Computed values

At the PET-OMat-S (machine-learned potential) level, MgHg₂S₃ [Cc, monoclinic] shows a bulk modulus of 51 GPa.
At the DFT (PBEsol) level, NaAg₂InCl₆ [R3, rhombohedral] shows a bulk modulus of 34 GPa.
At the HSE06 hybrid DFT level, SrAuSn [P4/nmm, tetragonal] shows a bulk modulus of 44 GPa.
According to DFT (PBEsol), Ge₃N₂O₃ [Cmcm, orthorhombic] has a bulk modulus of 185 GPa.
According to DFT (PBEsol), SrCaAgP [F4̄3m, cubic] has a bulk modulus of 48 GPa.
At the HSE06+D3(BJ) level, SrThBr6 [C2/m] shows a bulk modulus of 18 GPa.
At the MACE-MPA-0 (machine-learned potential) level, Na₂LaBiSe₄ [P2/m, monoclinic] shows a bulk modulus of 33 GPa.
At the MACE-MPA-0 (machine-learned potential) level, Ca₂AuGa₃ [Cm, monoclinic] shows a bulk modulus of 49 GPa.